MnMg2I6, neutral vacant Mg site in a sheet, 36 atoms per supercell
functional: DFT-PBEsol
work function: 5.55 eV